Simulation summary

At the PBEsol on HSE06 geometries level, substitutional vanadium on the Ti site in rutile (TiO₂) (charge -1, spin 1, about D2h symmetry, nucleus: Ti with 6 O at 1.93 to 2.00 Å, 3.57 Å from the atom with the most spin, mean of 4 alike) (remark: not checked against measurements) shows a ⁴⁷Ti quadrupolar coupling constant of -17.1 MHz.
At the DD-PBE0 on HSE06 geometries level, a pair made of substitutional Ba on the Hf site and substitutional Ti on the Hf site in monoclinic HfO₂ (space group P2₁/c) (charge -1, spin 1/2, about C1 symmetry, nucleus: Ti with 6 O at 1.85 to 2.18 Å, part of the defect, 2.97 Å from the atom with the most spin) (remark: not checked against measurements; this charge is never the stable one) shows a ⁴⁷Ti quadrupolar coupling constant of -28.0 MHz.
At the DD-PBE0 on HSE06 geometries level, a pair made of substitutional O on the C site and substitutional Ti on the Si site in 4H-SiC (4H polytype, charge +1, spin 1/2, on the hexagonal site of C and the quasi-cubic site of Si, about Cs symmetry, nucleus: Ti with 3 C at 2.00 to 2.14 Å and 1 O at 2.13 Å, part of the defect and with the most spin) (remark: not checked against measurements) shows a ⁴⁷Ti quadrupolar coupling constant of -27.3 MHz.
According to PBEsol on HSE06 geometries, substitutional Co on the Ti site in tetragonal SrTiO₃ (charge -1, spin 2, about C1 symmetry, nucleus: Ti with 6 O at 1.88 to 2.05 Å, 3.89 Å from the atom with the most spin) (remark: not checked against measurements; the ground state is unsure; some of the distortion may be the host's own) has a ⁴⁷Ti quadrupolar coupling constant of 4.93 MHz.